First-principles data

Calculations on hexagonal LiO (P63/mmc) with GGA-PBEsol yield a lowest optical phonon at the zone centre (negative if imaginary) of 134.4 cm⁻¹, a mean electronic relative permittivity of 3.209, a long-wavelength refractive index (mean over directions) of 1.791 and a birefringence (extraordinary less ordinary index) of 0.335.
With optB88-vdW, we obtain for Cs₄Cr₂S₅ (Cm) (remark: doubtful: it includes the strain energy of another functional's geometry) an energy of formation of -1.0 eV per atom.